formula; symmetry; system; theory; remark; result
Sr4Zr3PbO12; P-1; -; r²SCAN; -; volume per atom 14 A^3/atom
Zr2AlB6; R-3m; -; BEEF-vdW; -; "isotropic aggregate V_P 9.524 km/s; transverse sound velocity v_t of the polycrystalline aggregate 5.997 km/s; θ_D^el 918.0 K"
WPt5; P-62m; -; PBEsol; -; formation energy -0.2 eV/atom
CsRbIn2I6; Cm; on the lattice of CsRbIn2Br6; HSE06; -; computed E_g^dir 2.658 eV
Tl2Ga2S3Te; P3m1; -; rVV10; -; formation energy -0.3 eV/atom
KIn4I5; I4/m; -; r2SCAN+rVV10; -; volume per atom 41 A^3/atom
In3BP4; Pmm2; -; GFN1-xTB (tight binding); -; volume per atom 22 A^3/atom
In4AlN5; I-4m2; -; r²SCAN; without LO-TO splitting; highest Γ-point phonon frequency 661 cm⁻¹